Computed values

With HSE06 + spin-orbit coupling, we obtain for an In$_{0.5}$Al$_{0.5}$As$_{0.25}$Sb$_{0.75}$/GaSb heterostructure, coherently strained to (001)-oriented GaSb a CBM of the second layer relative to the first layer of -0.126 eV, a VBM of the first layer relative to the second layer of -0.268 eV, a calculated E$_g$(first layer) of 0.983 eV and a calculated E$_g$(second layer) of 0.589 eV.
Calculations on an In$_{0.1875}$Al$_{0.8125}$As/In$_{0.4375}$Al$_{0.5}$Ga$_{0.0625}$P heterostructure, coherently strained to (001)-oriented AlAs with HSE06 + spin-orbit coupling yield a CBM of the second layer relative to the first layer of -0.104 eV, a VBM of the first layer relative to the second layer of 0.374 eV, a calculated E$_g$(first layer) of 1.87 eV and a calculated E$_g$(second layer) of 2.14 eV.
Calculations on AlAs0.875Sb0.125/AlAs on GaAs0.875Sb0.125(001) with HSE06 + spin-orbit coupling yield a CBM of the second layer relative to the first layer of -0.0178 eV, a VBM of the first layer relative to the second layer of 0.232 eV, a calculated E$_g$(first layer) of 1.71 eV and a calculated E$_g$(second layer) of 1.93 eV.
With HSE06 + spin-orbit coupling, we obtain for a ZnSe$_{0.625}$Te$_{0.375}$/AlAs$_{0.125}$P$_{0.25}$Sb$_{0.625}$ heterostructure, coherently strained to (110)-oriented InP (remark: this method failed a lab check: barrier for electrons) a CBM of the second layer relative to the first layer of 0.217 eV.
With HSE06 + spin-orbit coupling, we obtain for a GaN/Al$_{0.0625}$Ga$_{0.9375}$N heterostructure, coherently strained to (10−10)-oriented GaN a CBM of the second layer relative to the first layer of 0.0632 eV, a calculated E$_g$(first layer) of 3.22 eV and a calculated E$_g$(second layer) of 3.32 eV.
Calculations on an Al$_{0.1875}$Ga$_{0.8125}$N/AlN heterostructure, coherently strained to (0001)-oriented Al$_{0.1875}$Ga$_{0.8125}$N with HSE06 + spin-orbit coupling yield a CBM of the second layer relative to the first layer of 1.14 eV, a calculated E$_g$(first layer) of 3.60 eV and a calculated E$_g$(second layer) of 5.18 eV.
Calculations on a Zn$_{0.75}$Mg$_{0.25}$S$_{0.5625}$Te$_{0.4375}$/ZnS$_{0.1875}$Se$_{0.8125}$ heterostructure, coherently strained to (001)-oriented GaAs with HSE06 + spin-orbit coupling yield a CBM of the second layer relative to the first layer of -0.227 eV, a VBM of the first layer relative to the second layer of 0.491 eV, a calculated E$_g$(first layer) of 2.13 eV and a calculated E$_g$(second layer) of 2.40 eV.
With HSE06 + spin-orbit coupling, we obtain for an AlAs$_{0.4375}$Sb$_{0.5625}$/InP heterostructure, coherently strained to (001)-oriented InP a CBM of the second layer relative to the first layer of -0.611 eV, a VBM of the first layer relative to the second layer of 0.515 eV, a calculated E$_g$(first layer) of 1.48 eV and a calculated E$_g$(second layer) of 1.38 eV.
Calculations on Si0.0625Ge0.9375/Si0.09375Ge0.90625 on Si(001) with HSE06 + spin-orbit coupling yield a CBM of the second layer relative to the first layer of -0.0178 eV, a VBM of the first layer relative to the second layer of 0.0321 eV, a calculated E$_g$(first layer) of 0.498 eV and a calculated E$_g$(second layer) of 0.513 eV.
With HSE06 + spin-orbit coupling, we obtain for an InAs$_{0.4375}$P$_{0.5625}$/In$_{0.3125}$Al$_{0.4375}$Ga$_{0.25}$As heterostructure, coherently strained to (001)-oriented In$_{0.3125}$Al$_{0.4375}$Ga$_{0.25}$As a CBM of the second layer relative to the first layer of 0.441 eV, a VBM of the first layer relative to the second layer of 0.113 eV, a calculated E$_g$(first layer) of 0.907 eV and a calculated E$_g$(second layer) of 1.46 eV.
With a dielectric-dependent hybrid + spin-orbit coupling, we obtain for a β-Ga$_2$O$_3$/β-Al$_{0.5}$In$_{0.25}$Ga$_{1.25}$O$_3$ heterostructure, coherently strained to (010)-oriented β-AlGaO$_3$ a CBM of the second layer relative to the first layer of 0.192 eV, a calculated E$_g$(first layer) of 5.23 eV and a calculated E$_g$(second layer) of 5.25 eV.
Calculations on a β-Al$_{0.25}$Ga$_{1.75}$O$_3$/β-Al$_{0.75}$In$_{0.25}$GaO$_3$ heterostructure, coherently strained to (−201)-oriented β-Al$_{0.25}$Ga$_{1.75}$O$_3$ with a dielectric-dependent hybrid + spin-orbit coupling yield a CBM of the second layer relative to the first layer of 0.337 eV, a calculated E$_g$(first layer) of 5.31 eV and a calculated E$_g$(second layer) of 5.57 eV.
With HSE06 + spin-orbit coupling, we obtain for an In$_{0.0625}$Ga$_{0.9375}$P/GaAs$_{0.5625}$P$_{0.4375}$ heterostructure, coherently strained to (001)-oriented GaAs a CBM of the second layer relative to the first layer of 0.171 eV, a VBM of the first layer relative to the second layer of -0.169 eV, a calculated E$_g$(first layer) of 1.67 eV and a calculated E$_g$(second layer) of 1.67 eV.
With HSE06 + spin-orbit coupling, we obtain for AlAs0.8125Sb0.1875/AlAs0.6875Sb0.3125 on AlAs0.8125Sb0.1875(110) a CBM of the second layer relative to the first layer of 0.0363 eV, a VBM of the first layer relative to the second layer of -0.210 eV, a calculated E$_g$(first layer) of 1.65 eV and a calculated E$_g$(second layer) of 1.48 eV.
Calculations on an AlAs$_{0.875}$Sb$_{0.125}$/InAs heterostructure, coherently strained to (110)-oriented InP with HSE06 + spin-orbit coupling yield a CBM of the second layer relative to the first layer of -0.859 eV, a VBM of the first layer relative to the second layer of -0.415 eV, a calculated E$_g$(first layer) of 1.65 eV and a calculated E$_g$(second layer) of 0.375 eV.
Calculations on a GaAs/In$_{0.1875}$Al$_{0.25}$Ga$_{0.5625}$As$_{0.4375}$P$_{0.5625}$ heterostructure, coherently strained to (001)-oriented GaAs with HSE06 + spin-orbit coupling yield a CBM of the second layer relative to the first layer of 0.282 eV, a VBM of the first layer relative to the second layer of 0.343 eV, a calculated E$_g$(first layer) of 1.30 eV and a calculated E$_g$(second layer) of 1.93 eV.
With a dielectric-dependent hybrid + spin-orbit coupling, we obtain for a Sr$_{0.5}$Pb$_{0.5}$TiO$_3$/SrHfO$_3$ heterostructure, coherently strained to (001)-oriented KTaO$_3$ (remark: this method failed a lab check: barrier for electrons) a CBM of the second layer relative to the first layer of 2.29 eV.
With HSE06 + spin-orbit coupling, we obtain for a Zn$_{0.75}$Mg$_{0.25}$Se$_{0.75}$Te$_{0.25}$/MgS$_{0.1875}$Se$_{0.8125}$ heterostructure, coherently strained to (001)-oriented Hg$_{0.0625}$Cd$_{0.9375}$S a CBM of the second layer relative to the first layer of 0.345 eV, a VBM of the first layer relative to the second layer of 1.14 eV, a calculated E$_g$(first layer) of 2.13 eV and a calculated E$_g$(second layer) of 3.61 eV.
Calculations on a Zn$_{0.5625}$Mg$_{0.4375}$S$_{0.5}$Se$_{0.5}$/Ge heterostructure, coherently strained to (110)-oriented GaAs with HSE06 + spin-orbit coupling (remark: this method failed a lab check: barrier for electrons) yield a CBM of the second layer relative to the first layer of -0.175 eV.
With HSE06 + spin-orbit coupling, we obtain for GaN/In0.0625Al0.25Ga0.6875N on GaN(10−10) a CBM of the second layer relative to the first layer of 0.0947 eV, a calculated E$_g$(first layer) of 3.22 eV and a calculated E$_g$(second layer) of 3.46 eV.
With HSE06 + spin-orbit coupling, we obtain for a GaAs$_{0.375}$P$_{0.625}$/GaAs$_{0.75}$P$_{0.25}$ heterostructure, coherently strained to (001)-oriented GaP a CBM of the second layer relative to the first layer of 0.00245 eV, a VBM of the first layer relative to the second layer of -0.258 eV, a calculated E$_g$(first layer) of 1.89 eV and a calculated E$_g$(second layer) of 1.63 eV.
With HSE06 + spin-orbit coupling, we obtain for an In$_{0.75}$Ga$_{0.25}$As/In$_{0.5}$Al$_{0.1875}$Ga$_{0.3125}$As heterostructure, coherently strained to (110)-oriented In$_{0.5}$Al$_{0.5}$As a CBM of the second layer relative to the first layer of 0.259 eV, a VBM of the first layer relative to the second layer of 0.206 eV, a calculated E$_g$(first layer) of 0.477 eV and a calculated E$_g$(second layer) of 0.942 eV.
With HSE06 + spin-orbit coupling, we obtain for AlN/Al0.3125Ga0.6875N on Al0.6875Ga0.3125N(0001) a CBM of the second layer relative to the first layer of -1.03 eV, a calculated E$_g$(first layer) of 5.46 eV and a calculated E$_g$(second layer) of 3.93 eV.
With HSE06 + spin-orbit coupling, we obtain for a GaSb/In$_{0.5}$Ga$_{0.5}$Sb heterostructure, coherently strained to (001)-oriented GaSb a CBM of the second layer relative to the first layer of -0.104 eV, a VBM of the first layer relative to the second layer of -0.157 eV, a calculated E$_g$(first layer) of 0.589 eV and a calculated E$_g$(second layer) of 0.328 eV.